Simulation summary

Compound, Symmetry, Functional, Result
MnPt9Sb2, P4/mmm, r2SCAN, N(EF) including spin-orbit coupling 0.39 per eV per atom
Y8Ir, P-62m, r2SCAN, N(EF) including spin-orbit coupling 1.10 per eV per atom; SOC-corrected cohesive energy 4.53 eV/atom
LaTiNbIr2, I-4m2, r2SCAN, N(EF) including spin-orbit coupling 0.55 per eV per atom; SOC-corrected cohesive energy 6.31 eV/atom
AuIn2Te4, P3m1, r2SCAN+rVV10, N(EF) including spin-orbit coupling 0.26 per eV per atom
Mg5AlSn4, P4/mmm, r2SCAN, N(EF) including spin-orbit coupling 0.37 per eV per atom
Zr5Si2Bi2, Cmce, r2SCAN, N(EF) including spin-orbit coupling 0.65 per eV per atom
MgNiPtGa, I-4m2, r2SCAN, N(EF) including spin-orbit coupling 0.29 per eV per atom
Ba2ZnBiAs, Cmc2_1, r2SCAN+rVV10, N(EF) including spin-orbit coupling 0.013 per eV per atom
La2Au6Ga, P-3m1, r2SCAN, N(EF) including spin-orbit coupling 0.41 per eV per atom
Ce2Pt3ZnSi4, P-4m2, r2SCAN, N(EF) including spin-orbit coupling 0.57 per eV per atom
IrP4, P2_1/c, r2SCAN, N(EF) including spin-orbit coupling 0.14 per eV per atom; SOC-corrected cohesive energy 4.47 eV/atom
TaNbAu4, Cmmm, r2SCAN, N(EF) including spin-orbit coupling 0.58 per eV per atom
Pd8GeSb2, Immm, r2SCAN, N(EF) including spin-orbit coupling 0.32 per eV per atom
Au8GeSb2, C2/m, r2SCAN, N(EF) including spin-orbit coupling 0.32 per eV per atom
Zr10In3Sb3, P-62m, r2SCAN, N(EF) including spin-orbit coupling 0.48 per eV per atom
HfZr2Cu, P4/mmm, r2SCAN, N(EF) including spin-orbit coupling 0.59 per eV per atom; SOC-corrected cohesive energy 5.36 eV/atom
ZrIr3, P63/mmc, r2SCAN, N(EF) including spin-orbit coupling 0.69 per eV per atom; SOC-corrected cohesive energy 6.92 eV/atom
Li6U2ZrN6, P-31m, r2SCAN, N(EF) including spin-orbit coupling 0.39 per eV per atom
Zr2Ir4Zn3, C2/m, r2SCAN, N(EF) including spin-orbit coupling 0.40 per eV per atom; SOC-corrected cohesive energy 5.17 eV/atom
Ti13Te24, P-1, r2SCAN+rVV10, N(EF) including spin-orbit coupling 0.53 per eV per atom
Sr2CuAu4Al3, P-4m2, r2SCAN, N(EF) including spin-orbit coupling 0.46 per eV per atom
MnTi5Te10, P-1, r2SCAN+rVV10, N(EF) including spin-orbit coupling 0.51 per eV per atom
MgPtGe, Pnma, r2SCAN, N(EF) including spin-orbit coupling 0.30 per eV per atom
Zr2Ir5Si3, Cmc2_1, r2SCAN, N(EF) including spin-orbit coupling 0.36 per eV per atom; SOC-corrected cohesive energy 6.63 eV/atom